Computed values

Task: estimate the r2SCAN result for Er4Ir3Pt9 (space group Pm-3m).
Answer: atomic volume 16.6 A^3/atom

Task: estimate the r2SCAN result for LiYGe (space group F-43m).
Answer: bulk modulus B 51 GPa

Task: estimate the r2SCAN result for Li2Zr6Ta3C6O6 (space group C2/m).
Answer: magnetic moment 0.00 μB per atom

Task: estimate the HSE06 result for Os5As4S6 (space group No. 14).
Answer: computed band gap E_g 0.84 eV

Task: estimate the r2SCAN+rVV10 result for the Hg2Zn2Se3S(100) surface (space group No. 5).
Answer: E_surf 0.48 J m⁻²

Task: estimate the r2SCAN result for the HgIn15O24(11-1) surface (space group No. 13) (on: anion).
Answer: adsorption energy of atomic hydrogen on a surface anion -2.80 eV

Task: estimate the r2SCAN result for Hf4SiN3 (space group No. 194).
Answer: shear elastic modulus 121 GPa and elastic modulus 308 GPa

Task: estimate the r2SCAN result for the Zn8Ga4TaSb3N16(11-1) surface (space group No. 1) (remark: may be polar).
Answer: E_surf 1.38 J m⁻²

Q: What does r2SCAN give for monoclinic CuNb2O6 (space group P21/c)?
A: The bulk modulus B is 120 GPa.

Task: estimate the PBEsol result for TbIrSi (space group Pnma) (remark: 4f levels left out).
Answer: computed band gap E_g 0.00 eV

Q: What does r2SCAN give for HfCu2Si2 (space group No. 139)?
A: The shear elastic modulus is 71 GPa and the elastic modulus is 186 GPa.

Q: What does r2SCAN+U give for the YFeSb2O6(0001) surface (space group No. 163)?
A: The ionization energy is 5.65 eV.

Q: What does r2SCAN+D4 give for TeSO5 (space group No. 2)?
A: The shear elastic modulus is 25 GPa and the elastic modulus is 63 GPa.

Q: What does r2SCAN+rVV10 give for AgCd4InTe2Se4 (space group No. 5)?
A: The heat of formation is -0.57 eV/atom.

Q: What does r2SCAN give for the tellurium(VI) oxide(11-20) surface (space group No. 167)?
A: The ionization energy is 9.02 eV.

Task: estimate the r2SCAN result for Ni6IrZn3Ga2 (space group No. 164) (remark: the magnetic order is undecided).
Answer: maximum atomic magnetic moment μ_max 0.45 μ_B, μ_0M_s 0.18 T, absolute value of the spin polarization at E_F 44 % and E(lowest non-FM order) − E(FM) 0.0 meV per magnetic atom

Task: estimate the r2SCAN+rVV10 result for SrHfO3 (space group Pnma).
Answer: bulk modulus B 171 GPa

Task: estimate the r2SCAN result for La12Ru36Si23B (space group No. 187).
Answer: bulk modulus B 184 GPa

Task: estimate the RPBE result for the (0001) surface of ZrPt3 (space group P63/mmc).
Answer: ΔE_O (RPBE) 0.45 eV, RPBE adsorption energy of CO -1.01 eV and E_ads(O) − E_ads(CO) (RPBE) 1.46 eV

Task: estimate the HSE06 result for Sc11Ga4SnO24 (space group P1).
Answer: bandgap calculated with spin–orbit coupling (SOC) 2.45 eV, calculated density 4.61 g/cc and formation energy ΔE_cp relative to the most competing phases 48 meV atom⁻¹

Q: What does r2SCAN+U+rVV10 give for CuPd(HCO3)(NO3)3 (space group No. 4)?
A: The formation energy ΔE_cp relative to the most competing phases is 40 meV atom⁻¹.

Task: estimate the r2SCAN result for CoSc9Ga2Ta3Nb9O48 (space group No. 1) (remark: the magnetic order is undecided).
Answer: maximum atomic magnetic moment μ_max 2.92 μ_B

Task: estimate the PBEsol result for BaZnSi (space group No. 187).
Answer: mean E_vac for a set of vacancies 1.69 eV

Q: What does r2SCAN+D4 give for HfPo2 (space group No. 186)?
A: The bulk modulus B is 23 GPa.